DFT results

trigonal Ba3FeSn2O9 (P-3m1, no. 164) was studied in MACE-MPA-0 (machine-learned potential), where its compression modulus equals 121 GPa.
CsClF6 (R-3) was studied in SevenNet-l3i5 (machine-learned potential), where its compression modulus equals 12 GPa.
Pd2Au2AgCu2 (C2/m) was studied in DFT-PBEsol, where its compression modulus equals 172 GPa.
Within PET-OMAD-S (machine-learned potential), cubic Sc4Ge3 (I-43d, no. 220) is found to have a compression modulus of 81 GPa.
Within DFT-PBEsol, monoclinic PtAg3 (C2/m, no. 12) is found to have a compression modulus of 154 GPa.
Within DFT-PBEsol, orthorhombic Ti3Fe5RuSi3 (Imm2, no. 44) is found to have a compression modulus of 252 GPa.
tetragonal ordered CoGa0.8Al0.2 (P4/mmm, no. 123) was studied in DFT-PBEsol, where its compression modulus equals 200 GPa.
Within MACE-MPA-0 (machine-learned potential), tetragonal Ni5Cu4 (I4/mmm, no. 139) is found to have a compression modulus of 162 GPa.
Within DFT-PBEsol, monoclinic SbGaO3 (Cm, no. 8) is found to have a compression modulus of 81 GPa.
Within PET-MAD-S 1.6 (machine-learned potential), tetragonal LaY3Sc4Pt8 (I4/mmm, no. 139) is found to have a compression modulus of 104 GPa.
Mg2Y2Rh4SnSi3 (Cm) was studied in PET-OMat-S (machine-learned potential), where its compression modulus equals 105 GPa.
Within DFT-PBEsol, hexagonal Zr3Ti2Ir3 (P63/mcm, no. 193) is found to have a compression modulus of 182 GPa.
rhombohedral Y2GaTe (R-3m, no. 166) was studied in DFT-PBEsol, where its compression modulus equals 65 GPa.
TiTa2Ge6 (C222) was studied in PET-OMAD-S (machine-learned potential), where its compression modulus equals 145 GPa.
Within PET-OMat-S (machine-learned potential), tetragonal FeCo3Ga2 (P4/mmm, no. 123) is found to have a compression modulus of 174 GPa.
Within PET-OMat-S (machine-learned potential), tetragonal Mn3Ni (I4/mmm, no. 139) is found to have a compression modulus of 107 GPa.
monoclinic ordered Sn0.5Ge0.5Si2N4 (Pm, no. 6) was studied in DFT-PBEsol, where its compression modulus equals 199 GPa.
Within EAM (force field), orthorhombic Cu4Pt4Au (Imm2, no. 44) is found to have a compression modulus of 190 GPa.
Within PET-MAD-S 1.6 (machine-learned potential), CsKMg2Sb2 (P4mm) is found to have a compression modulus of 19 GPa.
Mg2TeS (Cmmm) was studied in hybrid DFT (HSE06), where its compression modulus equals 42 GPa.
Fe2Pt2Ni5 (C2/m) was studied in EAM (force field), where its compression modulus equals 170 GPa.
monoclinic LiAg3Cu2P2S8 (C2, no. 5) was studied in PET-OMat-S+D3(BJ) (machine-learned potential), where its compression modulus equals 63 GPa.
Within PET-OMAD-S (machine-learned potential), Ta2Nb3Mo (Amm2) is found to have a compression modulus of 170 GPa.
Co2CrS4 (P-42m) was studied in rVV10, where its compression modulus equals 37 GPa.